{"formula": "h-BN", "sg": "P63/mmc", "case": "complex of the B vacancy and a C-for-B substitution (V_B–C_B), at the measured lattice, charge -1, spin 1/2, about Cs symmetry, nucleus: B with 3 N at 1.40 to 1.49 Å, 3.75 Å from the atom with the most spin", "xc": "PBEsol on HSE06 geometries", "¹¹B isotropic HFCC [MHz]": 11.6, "¹¹B anisotropic hyperfine constant b (A∥ = a + 2b) [MHz]": 4.78, "nuclear quadrupole coupling constant of ¹¹B [MHz]": 3.18, "N↑ − N↓ in the atom's Voronoi cell [electrons]": 0.015}
{"formula": "Si", "sg": "Fd-3m", "case": "interstitial V at the Frank partial of interstitial type, Burgers vector 1/3⟨111⟩, line along ⟨110⟩, fault plane (111), core structure: 5/7 ring, with every atom fourfold, one defect per 15.4 Å of line", "xc": "HSE06 on r²SCAN geometries", "remark": "the same calculation in r2SCAN missed its lab check", "defect–dislocation binding energy at midgap E_F, q = 0 at the core and q = +1 in the bulk, positive for attraction [eV]": 0.49, "binding energy to the dislocation in charge state +2 (positive = attractive) [eV]": 0.29, "binding energy to the dislocation in charge state +1 (positive = attractive) [eV]": 0.35, "binding energy to the dislocation in charge state 0 (positive = attractive) [eV]": 0.91}
{"formula": "monoclinic ZrO2", "sg": "P21/c", "case": "complex of the O vacancy and a Mg-for-Zr substitution (V_O–Mg_Zr), charge +1, spin 1/2, on the O site with 3 Zr at a mean 2.09 Å, about C1 symmetry, nucleus: Zr with 7 O at 2.09 to 2.34 Å, 3.9 Å from the atom with the most spin", "xc": "HSE06", "remark": "this charge is never the stable one; the isotropic part is numerically unsure by about 3 MHz; the isotropic part lacks core polarization", "zirconium-91 principal hyperfine coupling (smallest in magnitude) [MHz]": 0.99, "zirconium-91 principal hyperfine coupling (intermediate in magnitude) [MHz]": 1.14, "largest-magnitude principal value of the ⁹¹Zr hyperfine tensor [MHz]": 1.31}
{"formula": "gas-phase abstraction Ni(Me-amd)2 + H → Ni(CH3NC(CH2)NCH3)(Me-amd) + H2", "case": "Me-amd: N,N'-dimethylacetamidinate", "xc": "ωB97M-V//ωB97X-D3(BJ)", "κ_Eck at 100 °C for the highest-lying TS": 4.9, "κ_Eck at 200 °C for the highest-lying TS": 2.6, "κ_Eck at 300 °C for the highest-lying TS": 1.9, "κ_Eck at 400 °C for the highest-lying TS": 1.6}
{"formula": "gaseous SiHClI", "case": "name: chloroiodosilyl radical", "xc": "G0W0@ωB97X-D3(BJ)//ωB97X-D3(BJ)", "remark": "not checked against measurements", "vertical ionization energy from occupied level 1 (counted from the HOMO, degenerate levels as one) [eV]": 8.8, "vertical ionization energy from occupied level 2 (counted from the HOMO, degenerate levels as one) [eV]": 10.3, "vertical ionization energy from occupied level 3 (counted from the HOMO, degenerate levels as one) [eV]": 10.7, "vertical ionization energy from occupied level 4 (counted from the HOMO, degenerate levels as one) [eV]": 11.6, "vertical ionization energy from occupied level 5 (counted from the HOMO, degenerate levels as one) [eV]": 11.9, "vertical ionization energy from occupied level 6 (counted from the HOMO, degenerate levels as one) [eV]": 12.6}
{"formula": "bare Cu2O(111)", "case": "surface Cu atom (bonded to O, and to O of the adsorbate; 0.6 Å below the adsorbate-free surface's top heavy atom) beside intact adsorbed acetic acid, coverage 0.81 per nm²", "xc": "r²SCAN ΔSCF on r²SCAN+rVV10 geometries", "remark": "its lab check passed, but had no case like this; another termination may be more stable; the surface is metastable, as it has a lower form; includes a rearrangement of the slab; its calibration, in a metal, may not carry over; less sure for a transition metal in a compound", "Cu 2p3/2 binding energy (referenced to the vacuum level of the adsorbate-free surface, calibrated to one measured line) [eV]": 937.67}
{"formula": "reaction Zr(CH3CH(CH2)CH3)Cp2Cl* + H* → ZrCp2Cl* + CH3CH(CH3)CH3* on Al-terminated D023-ZrAl3(110)", "xc": "harmonic transition-state theory on r²SCAN+rVV10//rev-vdW-DF2", "remark": "the same calculation in rev-vdW-DF2 missed its lab check on barriers; the saddle is only one stage's, and another may be higher; DFT didn't follow the whole path", "log10 k_fwd (s⁻¹ per site, unit coverages) at 200 °C": -1.6, "log10 k_fwd (s⁻¹ per site, unit coverages) at 300 °C": 1.0, "log10 k_fwd (s⁻¹ per site, unit coverages) at 400 °C": 2.8, "log10 of the backward rate constant in site⁻¹ s⁻¹ at 300 °C and unit coverages": -7.2}
{"formula": "SiO2 in a low-density amorphous state", "case": "reaction Si-O + HCl → Si-Cl + H-O of one molecule with one Si-O bond, for one 1.62 Å Si–O bond chosen for its low-energy transition state, attacked Si coordinated by 4 O, leaving O by 2 Si, Si–O–Si angle 123°", "xc": "r²SCAN+rVV10", "remark": "the glass is a bond-switching model; the attacked bond doesn't fully break", "zero-point energy correction to the transition-state energy relative to the free gas and the empty glass [eV]": 0.01, "zero-point energy correction to the reaction energy (relative to the free gas and the empty glass) [eV]": 0.13}
{"formula": "cubic HfC", "sg": "Fm-3m", "case": "vacancy-mediated migration of Fe, substitutional on the Hf site, paired with V_Hf", "xc": "PBEsol on r²SCAN geometries", "remark": "the same calculation in r2SCAN missed its lab check; a lower path may be missing", "diffusion activation energy at constant vacancy concentration [eV]": 3.07}
{"formula": "hexagonal 2H-MoTe2 (P63/mmc) with Te sites 2.08% occupied by Sb (5.4×10²⁰ dopants/cm³)", "case": "bulk layered compound, periodic impurities in the neutral charge state, lattice vectors from r2SCAN+rVV10 before doping, SOC off", "xc": "HSE06 on r²SCAN+rVV10 geometries", "remark": "this method missed its lab check", "calculated hole-induced band gap change in the pristine host (jellium model, equal carrier density) [eV]": -0.024}
{"formula": "tetragonal SrTiO3", "case": "Ag-for-Ti substitution (Ag_Ti), charge 0, spin 1/2, about C1 symmetry, nucleus: O with 1 Ti at 1.96 Å, 1 Ag at 1.99 Å and 3 Sr at 2.62 to 2.82 Å, 1.99 Å from the atom with the most spin", "xc": "HSE06", "remark": "this charge is never the stable one; some of the distortion may be the host's own", "¹⁷O A_iso [MHz]": -15.0, "electron–nuclear dipolar coupling constant T for ¹⁷O (A∥ = A_iso + 2T) [MHz]": -5.98, "electric quadrupole interaction constant eQV_zz/h of O-17 [MHz]": -7.95, "EFG asymmetry parameter η": 0.02, "N↑ − N↓ in the atom's Voronoi cell [electrons]": 0.032, "site-projected net spin of s character (PAW sphere) [electrons]": 0.002}
{"formula": "cubic GaSb", "case": "migration of the Cl interstitial, path: the lowest for long-range travel, charge -1", "xc": "HSE06", "remark": "not checked against measurements", "migration barrier [eV]": 1.03}